formula & symmetry & functional & B$_{0}$ [GPa] \\
\hline
In$_{2}$AlPSb$_{2}$ & No. 156 & PET-OMat-S (machine-learned potential) & 45 \\
MgLa$_{2}$FeO$_{6}$ & No. 148 & PBEsol & 169 \\
SnIn$_{4}$Te$_{7}$ & No. 164 & LDA & 42 \\
RuIrNiAl$_{3}$ & No. 99 & PBEsol & 211 \\
Sn$_{3}$Ge$_{2}$ & No. 44 & PBEsol & 49 \\
Zr3Ti3CoSe2 & P-62m & SevenNet-0 (machine-learned potential) & 104 \\
YGaO2S & P4mm & PBEsol & 115 \\
HfTi$_{3}$Cu$_{2}$ & No. 99 & PET-OMat-S (machine-learned potential) & 117 \\
Sr$_{6}$SnSiNF & No. 216 & PBEsol & 42 \\
Mo$_{2}$RhPt & No. 123 & PBEsol & 303 \\
CuAuIn4 & P4/mmm & PET-OMAD-S (machine-learned potential) & 66 \\
Zr$_{2}$WC$_{2}$ & No. 160 & PBEsol & 220 \\
Be$_{2}$CdZnTe$_{4}$ & No. 156 & HISS+SOC & 52 \\
CdHg2SeTe2 & I-4m2 & Stillinger-Weber (force field) & 45 \\
Zn$_{2}$Ge$_{2}$P$_{3}$Sb & No. 5 & PET-OMat-S+D3(BJ) (machine-learned potential) & 71 \\
Ru3Pt & Pm-3m & PBEsol & 336 \\
Ag$_{2}$CdSiS$_{2}$Te$_{2}$ & No. 42 & PBEsol & 55 \\
Cd$_{4}$SSe$_{2}$Te & No. 115 & r2SCAN & 51 \\
MgCdZn$_{2}$O$_{4}$ & No. 111 & SevenNet-0 (machine-learned potential) & 116 \\
gallium orthovanadate & No. 216 & LDA+U & 102 \\
ZrPdCu$_{4}$ & No. 216 & PBEsol & 174 \\
I4BrF3 & Imm2 & rVV10 & 13 \\
Hf$_{2}$ZrCN$_{2}$ & No. 156 & PBEsol & 263 \\
Ti$_{2}$PtCuAl$_{2}$ & No. 187 & MACE-MPA-0 (machine-learned potential) & 136 \\